Hf2ZrS3Se3 (space group R3)
functional: PET-OMat-S+D3(BJ) (machine-learned potential)
shear modulus (Hill average): 28.00 GPa
Young's modulus (Hill average): 68.34 GPa
elastic constant C11: 126.2 GPa
elastic constant C12: 28.96 GPa
elastic constant C13: 12.07 GPa
elastic constant C33: 49.75 GPa

Fr3KBr2Cl2 (space group Cmmm)
functional: HSE06
volume: 45.8 Å³ per atom

Ru2CoCuAl2 (space group P4/mmm), (1 0 1) slab, slab thickness = 8.3 Å
functional: PBEsol
surface energy: 2.64 J/m²

palladium silicide (space group P31m), Ca dopant on a Pd site (CaPd) (4-fold site), on 1 of 18 sublattice sites
functional: PBEsol
density of states within about 0.4 eV of the Fermi level: 0.234 states/eV per atom

Ti5In6 (space group Immm), neutral Ti vacancy (VTi) (site 2 of 3), 33-atom simulation cell, Ti-rich chemical potentials
functional: r2SCAN
formation energy: -0.62 eV

Y2Ge3N4O3, film with its surfaces parallel to the (100) planes, with a thickness of about 8 Å, orientation given in the ordered crystal's own axes
functional: MS-B86bl
ionization potential: 4.52 eV

Ga5Al3Se4S4 (space group P3m1), neutral Ga antisite on the S site (GaS) (site 2 of 4), vs. pure elements, 48 atoms/cell
functional: r²SCAN+D3(BJ)
formation energy: 3.56 eV

MoIr (space group P4/mmm), (1 0 1) slab, slab thickness = 8.9 Å
functional: MACE-MPA-0 (machine-learned potential)
surface energy: 2.54 J/m²